NiTiZrSi$_{3}$ (space group Amm2) by r2SCAN-L => N(E) within ~0.2 eV of E$_{F}$ 0.768 states/eV per atom
AgAl2B6 (space group P6/mmm) by r2SCAN meta-GGA => N(E) within ~0.2 eV of E$_{F}$ 0.172 states/eV per atom
AlV$_{3}$ (space group P4/mmm), -1.6% biaxial strain in the (100) plane by HSE06 hybrid DFT => N(E) within ~0.2 eV of E$_{F}$ 0.574 states/eV per atom, avg. Fermi velocity v$_{F}$ 3.222 10⁵ m/s, energy relative to the unstrained structure 7.087 meV/atom, average in-plane stress (σ$_{xx}$ + σ$_{yy}$)/2 (tensile > 0) -5.133 GPa
WGeSi (space group C2/m) by r2SCAN meta-GGA => N(E) within ~0.2 eV of E$_{F}$ 0.108 states/eV per atom, (ρλ)_avg over directions 47.94 10⁻¹⁶ Ω m²
WZrHfC$_{2}$ (space group R3m) by DFT (PBEsol) => N(E) within ~0.2 eV of E$_{F}$ 0.327 states/eV per atom, polycrystalline shear modulus in the Voigt-Reuss-Hill approximation 126.9 GPa, modulus of elasticity (Hill average) 321.8 GPa, single-crystal elastic constant C11 393.0 GPa, single-crystal elastic constant C12 122.4 GPa, single-crystal elastic constant C13 154.9 GPa
Ag$_{2}$MgSc$_{3}$ (space group P4/mmm) by r2SCAN+SOC => N(E) within ~0.2 eV of E$_{F}$ 0.810 states/eV per atom
BiHgBaH (space group P4/nmm) by r2SCAN meta-GGA => N(E) within ~0.2 eV of E$_{F}$ 0.191 states/eV per atom
BaPdCuGa (space group R3m), +3% biaxial strain in the (0001) plane, other dimensions held by HSE06 hybrid DFT => N(E) within ~0.2 eV of E$_{F}$ 0.496 states/eV per atom, avg. Fermi velocity v$_{F}$ 6.088 10⁵ m/s, energy relative to the unstrained structure 21.04 meV/atom, average in-plane stress (σ$_{xx}$ + σ$_{yy}$)/2 (tensile > 0) 4.441 GPa
Al$_{3}$RhIr$_{2}$Zr$_{3}$ (space group P$\bar{6}$2m) by TM => N(E) within ~0.2 eV of E$_{F}$ 0.521 states/eV per atom
Zr$_{3}$S$_{3}$Se$_{2}$Te (space group P3m1) by r2SCAN+D3(BJ) => N(E) within ~0.2 eV of E$_{F}$ 0.192 states/eV per atom
Hf3CO2 (space group Immm), +2% biaxial strain in the (001) plane, other dimensions held by mBEEF => N(E) within ~0.2 eV of E$_{F}$ 0.308 states/eV per atom
Co$_{3}$Mo (space group Pm$\bar{3}$m) by DFT (PBEsol) => N(E) within ~0.2 eV of E$_{F}$ 0.862 states/eV per atom, avg. Fermi velocity v$_{F}$ 2.397 10⁵ m/s, spin polarisation in the vicinity of the Fermi level -2.37 %, maximum local spin moment 0.205 μB
AuSc$_{2}$Ga (space group Fm$\bar{3}$m) by DFT (PBEsol) => N(E) within ~0.2 eV of E$_{F}$ 0.878 states/eV per atom, unscreened plasma energy averaged over polarisation directions 4.128 eV, (ρλ)_avg over directions 13.89 10⁻¹⁶ Ω m²
AuScMg$_{2}$ (space group F$\bar{4}$3m) by vdW-DF3-opt1 => N(E) within ~0.2 eV of E$_{F}$ 0.504 states/eV per atom, avg. Fermi velocity v$_{F}$ 3.855 10⁵ m/s
Sr4SbAs (space group P4/mmm) by DFT (PBEsol) => N(E) within ~0.2 eV of E$_{F}$ 0.520 states/eV per atom, polycrystalline shear modulus in the Voigt-Reuss-Hill approximation 17.10 GPa, modulus of elasticity (Hill average) 43.70 GPa, single-crystal elastic constant C11 54.23 GPa, single-crystal elastic constant C12 29.82 GPa, single-crystal elastic constant C13 14.31 GPa
Al$_{2}$Ag$_{2}$La (space group I4/mmm), at 1.5 GPa by DFT (PBEsol) => N(E) within ~0.2 eV of E$_{F}$ 0.632 states/eV per atom
LiAgZnIn (space group F-43m), on the lattice of PdAgZnIn by HSE12 => N(E) within ~0.2 eV of E$_{F}$ 0.197 states/eV per atom, avg. Fermi velocity v$_{F}$ 15.23 10⁵ m/s
InTi$_{4}$C$_{2}$As (space group P$\bar{6}$m2) by HSE12s => N(E) within ~0.2 eV of E$_{F}$ 0.395 states/eV per atom
AgPt$_{2}$Hf (space group I4/mmm) by BEEF-vdW => N(E) within ~0.2 eV of E$_{F}$ 0.345 states/eV per atom, avg. Fermi velocity v$_{F}$ 6.001 10⁵ m/s, unscreened plasma energy averaged over polarisation directions 4.803 eV, free-carrier plasma energy in the ab plane 4.194 eV, c-axis unscreened plasma energy 5.834 eV, (ρλ)_avg over directions 14.72 10⁻¹⁶ Ω m²
AlZn$_{2}$Mo (space group P4/mmm), +3% shear strain between [100] and [001] by DFT-LDA => N(E) within ~0.2 eV of E$_{F}$ 0.646 states/eV per atom, avg. Fermi velocity v$_{F}$ 3.378 10⁵ m/s, energy relative to the unstrained structure 4.247 meV/atom, τ 3.285 GPa
ScCa$_{2}$Se$_{3}$ (space group Immm) by r2SCAN meta-GGA => N(E) within ~0.2 eV of E$_{F}$ 0.406 states/eV per atom
Bi$_{3}$AlIn$_{2}$ (space group Cm) by MS1 => N(E) within ~0.2 eV of E$_{F}$ 0.404 states/eV per atom
Cd2SSe (space group I41/amd), +1.5% biaxial strain in the (001) plane by DFT-LDA => N(E) within ~0.2 eV of E$_{F}$ 0.249 states/eV per atom, energy relative to the unstrained structure 3.871 meV/atom, average in-plane stress (σ$_{xx}$ + σ$_{yy}$)/2 (tensile > 0) 2.152 GPa
Cu$_{2}$Nb (space group Immm), on the lattice of NbPd2 by WC => N(E) within ~0.2 eV of E$_{F}$ 0.754 states/eV per atom, avg. Fermi velocity v$_{F}$ 3.452 10⁵ m/s
Rh$_{2}$MoMg (space group P4/mmm) by BLYP => N(E) within ~0.2 eV of E$_{F}$ 0.780 states/eV per atom
GaCoRuHf (space group F$\bar{4}$3m) by mBEEF => N(E) within ~0.2 eV of E$_{F}$ 0.087 states/eV per atom
ZnPt$_{2}$Rh (space group I$\bar{4}$m2) by WC => N(E) within ~0.2 eV of E$_{F}$ 1.251 states/eV per atom, avg. Fermi velocity v$_{F}$ 2.102 10⁵ m/s
Au$_{2}$ScHgSi$_{2}$ (space group P$\bar{6}$m2), +4.5% biaxial strain in the (0001) plane, other dimensions held by WC => N(E) within ~0.2 eV of E$_{F}$ 0.310 states/eV per atom
Ni$_{2}$HfP$_{2}$ (space group P$\bar{3}$m1) by mBEEF (remark: doubtful: the average over energy may be far from the value at the Fermi level itself, and can even change the other way) => N(E) within ~0.2 eV of E$_{F}$ 0.724 states/eV per atom
TaVC (space group P2$_{1}$/m) by r2SCAN+SOC => N(E) within ~0.2 eV of E$_{F}$ 0.318 states/eV per atom
AlPt$_{2}$Mg (space group I4/mmm), on the lattice of MgPt2In by HISS+SOC => N(E) within ~0.2 eV of E$_{F}$ 0.177 states/eV per atom, avg. Fermi velocity v$_{F}$ 12.96 10⁵ m/s
Ba2Ni3Ga (space group Pmm2) by HSE06 hybrid DFT => N(E) within ~0.2 eV of E$_{F}$ 0.439 states/eV per atom, polycrystalline shear modulus in the Voigt-Reuss-Hill approximation 22.70 GPa, modulus of elasticity (Hill average) 59.34 GPa, Poisson's ratio (Hill) 0.307, v$_{L}$ (polycrystal) 3.643 km/s, transverse sound velocity v$_{t}$ of the polycrystalline aggregate 1.922 km/s